Calculated properties

[AM05] MgZn2Cd3O6 (space group P3m1, no. 156) (remark: doubtful: it includes the strain energy of another functional's geometry): mixing energy relative to MgZn5O6 and MgCd5O6 in the P3m1 structure = 38.66 meV atom⁻¹
[DFT (r2SCAN)] MgZnCd4O6 (space group P3m1, no. 156) (remark: doubtful: it includes the strain energy of another functional's geometry): mixing energy relative to MgZn5O6 and MgCd5O6 in the P3m1 structure = 23.89 meV atom⁻¹